LiAlSi2O6 (C2): calculated and measured properties

Density: lab: 3.18 g/cm³ (spodumene) | calculated: DFT-r2SCAN 2.43 g/cm³